Calculated properties

cubic OsGa [Pm-3m, #221], (210) slab by DFT-r2SCAN => WF 4.69 eV
cubic Mg<sub>2</sub>RuSn [Fm-3m, #225] by DFT-r2SCAN => volume per atom 17.9 Å³ per atom
triclinic Fe<sub>7</sub>Ti<sub>5</sub>O<sub>18</sub> [P1, #1] by r2SCAN+U+rVV10 => site magnetic moment (max.) 3.90 μB, volume magnetization μ<sub>0M</sub> 0.15 T, ferromagnetic stabilization energy relative to the lowest competing magnetic order -56 meV per magnetic atom
tetragonal Ti<sub>4</sub>Os<sub>5</sub>Al [P4/mmm, #123] by DFT-r2SCAN => rms Fermi velocity 6.68 10⁵ m/s, plasma energy along the a direction 4.85 eV, ħω_p,b 4.85 eV, plasma frequency ω<sub>p</sub> along c 3.04 eV